First-principles data

At the DFT (PBE) level, Rb4VS4 (P-43m) (+1% biaxial strain in the (110) plane) shows a net moment of 0.11 μB/atom.

Experiment gives unstrained Fe1 Pd1 (P4/mmm) a saturation moment per atom of 1.6 μB (extrapolated to 0 K and infinite field, magnetic induction). According to DFT (PBEsol), Fe1 Pd1 (P4/mmm, No. 123) (at the lattice parameters of NiFe) has a net moment of 0.57 μB/atom.

At the DFT (PBE) level, C1 Fe10 Ga3 La1 (Fmm2, No. 42) shows a net moment of 1.24 μB/atom.

At the PBEsol+U level, Cr1 F2 (P2_1/c, No. 14) ((100) in-plane biaxial strain of +2.4%) shows a net moment of 1.33 μB/atom.

At the r2SCAN meta-GGA level, PtCoCuAl (P4mm) (on the lattice of TiCoCuAl) shows a net moment of 0.35 μB/atom.

At the DFT (PBE) level, Cu2 Ge1 Mn1 S4 (Pmn2_1, No. 31) (+1.5% shear, axes [001] and [100]) shows a net moment of 0.62 μB/atom.

According to DFT (PBEsol), Hf2VNbO8 (Pmm2) has a net moment of 0.16 μB/atom.

Measurements on Mn1 Se2 (P-3m1) find a saturation moment per atom of 1.3 μB (monolayer, film, approximate, MBE-grown on GaSe-seeded GaAs). At the DFT-LDA level, Mn1 Se2 (Pa-3, No. 205) (AFM, alternating (111) planes) shows a net moment of 0.00 μB/atom.

According to r2SCAN meta-GGA, Ba2 O6 Ti1 V1 (C2/c, No. 15) has a net moment of 0.00 μB/atom.

According to DFT (PBE), Co5 Fe4 Pt1 (Cmmm, No. 65) has a net moment of 1.94 μB/atom.

According to DFT (PBEsol), corundum-type Cr2O3 has a net moment of 0.00 μB/atom.

At the DFT (PBEsol) level, Co1 Rh1 (C2/m, No. 12) shows a net moment of 1.04 μB/atom.